Within r²SCAN, Zr5In4Ga in P4/mmm is found to have a volume-normalised absorption cross-section of a small spherical particle in water over 400–700 nm of 14 μm²/μm³ and a volume-normalised absorption cross-section of a small spherical particle in water over 700–1350 nm of 6.4 μm²/μm³. SnGaCu6 in Pmm2 was studied in r²SCAN, where its volume-normalised absorption cross-section of a small spherical particle in water over 400–700 nm equals 21 μm²/μm³ and its volume-normalised absorption cross-section of a small spherical particle in water over 700–1350 nm equals 1.6 μm²/μm³. SrPd3Tl2 in P6/mmm was studied in r²SCAN, where its volume-normalised absorption cross-section of a small spherical particle in water over 400–700 nm equals 23 μm²/μm³ and its volume-normalised absorption cross-section of a small spherical particle in water over 700–1350 nm equals 5.1 μm²/μm³. Y2Rh5B4 in Fmmm was studied in r²SCAN, where its volume-normalised absorption cross-section of a small spherical particle in water over 400–700 nm equals 18 μm²/μm³ and its volume-normalised absorption cross-section of a small spherical particle in water over 700–1350 nm equals 4.4 μm²/μm³. Within r²SCAN, Pt5Mg2B in I4mm is found to have a volume-normalised absorption cross-section of a small spherical particle in water over 400–700 nm of 17 μm²/μm³ and a volume-normalised absorption cross-section of a small spherical particle in water over 700–1350 nm of 4.6 μm²/μm³. SnRh3B in R-3m was studied in r²SCAN, where its volume-normalised absorption cross-section of a small spherical particle in water over 400–700 nm equals 12 μm²/μm³ and its volume-normalised absorption cross-section of a small spherical particle in water over 700–1350 nm equals 3.5 μm²/μm³. YIrB4 in Pbam was studied in r²SCAN, where its volume-normalised absorption cross-section of a small spherical particle in water over 400–700 nm equals 11 μm²/μm³ and its volume-normalised absorption cross-section of a small spherical particle in water over 700–1350 nm equals 7.3 μm²/μm³. InZnCuRh in F-43m was studied in r²SCAN, where its volume-normalised absorption cross-section of a small spherical particle in water over 400–700 nm equals 29 μm²/μm³ and its volume-normalised absorption cross-section of a small spherical particle in water over 700–1350 nm equals 5.2 μm²/μm³. Within r²SCAN, V5Mo2Rh in I4/mmm is found to have a volume-normalised absorption cross-section of a small spherical particle in water over 400–700 nm of 9.4 μm²/μm³ and a volume-normalised absorption cross-section of a small spherical particle in water over 700–1350 nm of 3.2 μm²/μm³. Within r²SCAN, Au7Ca3Si4 in C2/m is found to have a volume-normalised absorption cross-section of a small spherical particle in water over 400–700 nm of 15 μm²/μm³ and a volume-normalised absorption cross-section of a small spherical particle in water over 700–1350 nm of 6.6 μm²/μm³. Within r²SCAN, LaAu10Al2 in Fmmm is found to have a volume-normalised absorption cross-section of a small spherical particle in water over 400–700 nm of 22 μm²/μm³ and a volume-normalised absorption cross-section of a small spherical particle in water over 700–1350 nm of 3.5 μm²/μm³. Fe4LuB in P6/mmm was studied in r²SCAN, where its volume-normalised absorption cross-section of a small spherical particle in water over 400–700 nm equals 15 μm²/μm³ and its volume-normalised absorption cross-section of a small spherical particle in water over 700–1350 nm equals 4.4 μm²/μm³. Within r²SCAN, NbTaP2 in Imm2 is found to have a volume-normalised absorption cross-section of a small spherical particle in water over 400–700 nm of 10 μm²/μm³ and a volume-normalised absorption cross-section of a small spherical particle in water over 700–1350 nm of 4.1 μm²/μm³. Within r²SCAN, Rh5ScCa2Si2 in P4/mbm is found to have a volume-normalised absorption cross-section of a small spherical particle in water over 400–700 nm of 23 μm²/μm³ and a volume-normalised absorption cross-section of a small spherical particle in water over 700–1350 nm of 6.5 μm²/μm³. Within r²SCAN, Y3Rh4Ge4 in Immm is found to have a volume-normalised absorption cross-section of a small spherical particle in water over 400–700 nm of 16 μm²/μm³ and a volume-normalised absorption cross-section of a small spherical particle in water over 700–1350 nm of 5.2 μm²/μm³. Within r²SCAN, Ni12CaB6 in R-3m is found to have a volume-normalised absorption cross-section of a small spherical particle in water over 400–700 nm of 20 μm²/μm³ and a volume-normalised absorption cross-section of a small spherical particle in water over 700–1350 nm of 5.2 μm²/μm³. Within r²SCAN+rVV10, SrBaAs4 in Pm is found to have a volume-normalised absorption cross-section of a small spherical particle in water over 400–700 nm of 9.1 μm²/μm³ and a volume-normalised absorption cross-section of a small spherical particle in water over 700–1350 nm of 3.5 μm²/μm³. Rh6MoNb in P4/mmm was studied in r²SCAN, where its volume-normalised absorption cross-section of a small spherical particle in water over 400–700 nm equals 6.0 μm²/μm³ and its volume-normalised absorption cross-section of a small spherical particle in water over 700–1350 nm equals 2.2 μm²/μm³. BiHgSb in C2/m was studied in r²SCAN+rVV10, where its volume-normalised absorption cross-section of a small spherical particle in water over 400–700 nm equals 11 μm²/μm³ and its volume-normalised absorption cross-section of a small spherical particle in water over 700–1350 nm equals 1.1 μm²/μm³. In3PdNi2Y3 in P-62m was studied in r²SCAN, where its volume-normalised absorption cross-section of a small spherical particle in water over 400–700 nm equals 16 μm²/μm³ and its volume-normalised absorption cross-section of a small spherical particle in water over 700–1350 nm equals 6.8 μm²/μm³. Cu3Mg2Ca2 in C2/m was studied in r²SCAN, where its volume-normalised absorption cross-section of a small spherical particle in water over 400–700 nm equals 34 μm²/μm³ and its volume-normalised absorption cross-section of a small spherical particle in water over 700–1350 nm equals 3.1 μm²/μm³. CaYSc2Se4 in P2/m was studied in r²SCAN, where its volume-normalised absorption cross-section of a small spherical particle in water over 400–700 nm equals 26 μm²/μm³ and its volume-normalised absorption cross-section of a small spherical particle in water over 700–1350 nm equals 21 μm²/μm³. Within r²SCAN, NiPdZn2 in P4/mmm is found to have a volume-normalised absorption cross-section of a small spherical particle in water over 400–700 nm of 21 μm²/μm³ and a volume-normalised absorption cross-section of a small spherical particle in water over 700–1350 nm of 5.3 μm²/μm³. Within r²SCAN, BiGa4Au3Sr2 in P-4m2 is found to have a volume-normalised absorption cross-section of a small spherical particle in water over 400–700 nm of 17 μm²/μm³ and a volume-normalised absorption cross-section of a small spherical particle in water over 700–1350 nm of 4.7 μm²/μm³. Ti2Se2S in R-3m was studied in r²SCAN+rVV10, where its volume-normalised absorption cross-section of a small spherical particle in water over 400–700 nm equals 14 μm²/μm³ and its volume-normalised absorption cross-section of a small spherical particle in water over 700–1350 nm equals 8.6 μm²/μm³. Nb4In2CN in P-3m1 was studied in r²SCAN, where its volume-normalised absorption cross-section of a small spherical particle in water over 400–700 nm equals 12 μm²/μm³ and its volume-normalised absorption cross-section of a small spherical particle in water over 700–1350 nm equals 6.1 μm²/μm³. Pd5SiSb in P4/mmm was studied in r²SCAN, where its volume-normalised absorption cross-section of a small spherical particle in water over 400–700 nm equals 18 μm²/μm³ and its volume-normalised absorption cross-section of a small spherical particle in water over 700–1350 nm equals 4.9 μm²/μm³. Ni8Ru in I4/mmm was studied in r²SCAN, where its volume-normalised absorption cross-section of a small spherical particle in water over 400–700 nm equals 11 μm²/μm³ and its volume-normalised absorption cross-section of a small spherical particle in water over 700–1350 nm equals 3.0 μm²/μm³. Sr2Au3Ge in Pmm2 was studied in r²SCAN, where its volume-normalised absorption cross-section of a small spherical particle in water over 400–700 nm equals 21 μm²/μm³ and its volume-normalised absorption cross-section of a small spherical particle in water over 700–1350 nm equals 12 μm²/μm³. Zr2RuIn in P2/m was studied in r²SCAN, where its volume-normalised absorption cross-section of a small spherical particle in water over 400–700 nm equals 11 μm²/μm³ and its volume-normalised absorption cross-section of a small spherical particle in water over 700–1350 nm equals 3.5 μm²/μm³. Al2ZnBa2 in Immm was studied in r²SCAN, where its volume-normalised absorption cross-section of a small spherical particle in water over 400–700 nm equals 18 μm²/μm³ and its volume-normalised absorption cross-section of a small spherical particle in water over 700–1350 nm equals 6.4 μm²/μm³. AlZnPtSr in R3m was studied in r²SCAN, where its volume-normalised absorption cross-section of a small spherical particle in water over 400–700 nm equals 40 μm²/μm³ and its volume-normalised absorption cross-section of a small spherical particle in water over 700–1350 nm equals 5.0 μm²/μm³.